First-principles data

Calculations on an O atom (bonded to 2 In, 1 Ga and 1 Zn; 2.75 Å from the defect) at an O vacancy holding one H (charge -1; as H on metal; the missing O was bonded to 1 In and 2 Ga; nearest metals Ga at 1.9 Å, Ga at 2.0 Å, In at 2.3 Å, In at 3.0 Å and Zn at 3.5 Å) in amorphous mixed oxide of indium, gallium and zinc in the atomic proportions 2:1:1 with r2SCAN (remark: such values missed their lab check; a learned potential made the glass; it may ionize in a larger cell; metals trap two of the electrons, and in HSE06 such forms are almost never as stable as charge +1) yield a quadrupole coupling C_Q of ¹⁷O of -3.23 MHz and a field-gradient asymmetry η of 0.56.
With RPBE//rev-vdW-DF2, we obtain for the reaction N2H4* → 2 NH2* on Ru(0001) precovered with 1.3 dmpd per nm² (1.59 nm² cell, dmpd: 2,4-dimethylpentadienyl) an activation barrier from the adsorbed reactant of 0.26 eV and a reverse activation barrier from the separately adsorbed products of 1.96 eV.